With PBE, we obtain for Mg8Ni4B (Fd-3m) a cell volume per atom of 16.2 A^3/atom.